triclinic K$_2$TlVCl$_6$ in P$\bar{1}$, #2 by r2SCAN+U+rVV10 shifted to the HSE06 gap => principal refractive index at 589 nm (31° from b) 1.82, refractive index for 589 nm light polarised at an angle of 18° to the a-axis 1.85, 589 nm refractive index for polarization 56° off the c-axis 1.87
Ba2AuP2 in C2/m by r2SCAN+rVV10 => L* 67, CIELAB red-green coordinate a* 1, CIELAB b* (+ yellow, − blue) -2, C* value in CIELAB color space 3
orthorhombic Co$_2$TeSeBr$_2$ in Pmm2, #25 by r2SCAN+rVV10 => formation enthalpy -0.3 eV atom⁻¹
Y2GeAt2 in R-3m by r2SCAN+rVV10 => formation energy relative to the convex hull 0.0 meV per atom, ρ$_{calc}$ 6.58 g/cm3, formation enthalpy with spin-orbit coupling -1.204 eV atom⁻¹, Fermi-level DOS including spin-orbit effects 0.03 per eV per atom
radium uranium sulfide (Ra2US6) in P42/nmc by r2SCAN+rVV10 => cell volume per atom 27 Å3/atom
NaIn2NpBr6 in R3 by r2SCAN+U => Np spin moment magnitude (with SOC) 3.64 μ_B, net spin moment with SOC 3.88 μB per formula unit
triclinic AuSb$_2$F$_{12}$ in P$\bar{1}$, #2 by r2SCAN+rVV10 shifted to the HSE06 gap => n(0) 1.55, high-frequency dielectric constant 2.39, refractive index at a wavelength of 589 nm 1.56, static electronic birefringence 0.056, double refraction for 589 nm light 0.065, constringence 39
rhombohedral La$_2$Ag$_2$Zn$_{15}$ in R$\bar{3}$m, #166 by r²SCAN => unscreened Drude plasma frequency ħω_p 3.83 eV, minimum unscreened plasma energy over polarizations 3.56 eV, lowest bulk plasmon energy 11.76 eV, plasmonic quality factor −ε$_1$/ε$_2$ at 633 nm 0.30, α$_s$ (opaque sample) 32 %, luminous transmittance of a 10 nm thick film 17 %
monoclinic KNaRe$_2$O$_8$ in C2/m, #12 by r2SCAN shifted to the HSE06 gap => photon energy hν at the 1 per micron onset of direct absorption 5.87 eV, calculated blueshift of the absorption onset from the bandgap 0.04 eV, photon energy hν at the 10 per micron onset of direct absorption 5.90 eV, direct-transition absorption coefficient α(589 nm) 0.00 per μm, ideal solar cell efficiency for a 0.5 μm thick absorber with direct absorption only 0.0 %
cubic Tl$_2$AgAlF$_6$ in Fm$\bar{3}$m, #225 by r2SCAN+SOC => spin splitting of the valence band 0.00 meV, α (VB spin splitting) 0.00 eV Å, spin-orbit-induced spin splitting in the conduction band 0.00 meV, linear spin-splitting coefficient of the conduction band 0.00 eV Å
tetragonal Y$_2$IrPt$_3$Ga$_4$ in P$\bar{4}$m2, #115 by r²SCAN => shortest Pt–Ga bond length 2.44 Å, shortest Ir–Ga bond length 2.49 Å, shortest Y–Ga bond length 3.17 Å
La8RuIr2Pt in P2/m, 193Ir Mössbauer spectrum by r²SCAN => chemical isomer shift of Ir relative to iridium metal 3.70 mm/s
cubic MgNbOsGa in F$\bar{4}$3m, #216 by r²SCAN => formation energy relative to the convex hull 10 meV per atom, atomisation energy per atom 5.04 eV atom⁻¹, ρ$_{calc}$ 10.15 g/cm3, formation enthalpy with spin-orbit coupling -0.261 eV atom⁻¹
YMnNiGe2 in I-4m2 by r²SCAN => formation enthalpy -0.7 eV atom⁻¹
orthorhombic FeNiAl$_5$ in Amm2, #38 by r²SCAN => bare plasma frequency ω$_{pl}$ 1.91 eV, square root of the mean-square Fermi velocity 3.33 ×10⁵ m/s, figure of merit ρ$_{0λ}$ 48.9 ×10⁻¹⁶ Ω m², smallest principal plasma frequency 1.46 eV, maximum plasma energy ħω_p 2.27 eV, product of bulk resistivity and mean free path (ρ$_{0λ}$) along the optimal axis 37.7 ×10⁻¹⁶ Ω m²
triclinic Sr$_2$P$_2$S$_6$·10H$_2$O in P$\bar{1}$, #2 by r2SCAN+rVV10 => shear modulus μ 10.4 GPa, Young modulus 27.7 GPa, transverse contraction ratio 0.34, ρ$_{calc}$ 2.20 g/cm3, K 27.4 GPa, Ranganathan–Ostoja-Starzewski anisotropy index 1.4
BaCrS2 in P4/nmm by r²SCAN => average net Bader charge per Ba atom 1.49 e, average net Bader charge per Cr atom 1.13 e, average net Bader charge per S atom -1.31 e
C14H13CoNO7 in P-1, no. 2 by r2SCAN+rVV10 shifted to the HSE06 gap => photon energy hν at the 1 per micron onset of direct absorption 3.28 eV, calculated blueshift of the absorption onset from the bandgap 0.22 eV, photon energy hν at the 10 per micron onset of direct absorption 4.90 eV, direct-transition absorption coefficient α(589 nm) 0.00 per μm, ideal solar cell efficiency for a 0.5 μm thick absorber with direct absorption only 1.7 %
trigonal LaAcNi$_2$Sb$_2$ in P$\bar{3}$m1, #164 by r²SCAN => unscreened Drude plasma frequency ħω_p 2.27 eV, minimum unscreened plasma energy over polarizations 1.31 eV, lowest bulk plasmon energy 12.71 eV, α$_s$ (opaque sample) 56 %, luminous transmittance of a 10 nm thick film 38 %, width of the hyperbolic region 0.11 eV
monoclinic Ca$_8$MgZn$_2$ in C2/m, #12 by r²SCAN => logarithmic derivative of the magnetic moment with respect to volume 0.11, K 21.6 GPa
monoclinic La$_4$IrPt in C2/m, #12 by r²SCAN => shortest La–Ir bond length 2.76 Å, shortest La–Pt bond length 2.85 Å
orthorhombic BaMgAuZn$_2$ in Imm2, #44 by r²SCAN => imaginary dielectric function ε$_2$ (interband only) at 3 eV 7.8, imaginary dielectric function ε$_2$ (interband only) at 5 eV 4.0
tetragonal Tl$_2$PbNpF$_8$ in I$\bar{4}$m2, #119 by r2SCAN shifted to the HSE06 gap => photon energy hν at the 1 per micron onset of direct absorption 3.56 eV, calculated blueshift of the absorption onset from the bandgap 0.11 eV, photon energy hν at the 10 per micron onset of direct absorption 6.55 eV, direct-transition absorption coefficient α(589 nm) 0.00 per μm, ideal solar cell efficiency for a 0.5 μm thick absorber with direct absorption only 0.6 %
trigonal Na$_2$Li$_2$OsO$_6$ in P$\bar{3}$1m, #162 by r²SCAN => average net Bader charge per Na atom 0.88 e, average net Bader charge per Li atom 0.90 e, average net Bader charge per Os atom 2.99 e, average net Bader charge per O atom -1.09 e